First-principles data

methyl-terminated amorphous SiO$_{2}$ with residual OH (2.8 Si-CH$_{3}$ and 1.4 OH per nm²), a model of SiOCH, reaction O-H* + Ru(tmm)(CO)3 → O-Ru(CO)3(tmm·H)* (Ru(tmm)(CO)3 = tricarbonyl(trimethylenemethane)ruthenium), supercell area of 1.45 nm² by r2SCAN+rVV10 (remark: one patch of a glass that a learned potential made; the slab may have a lower form) → bond distance of the new H-C bond in the final state 1.09 angstrom, bond distance of the new Ru-O bond in the final state 2.06 angstrom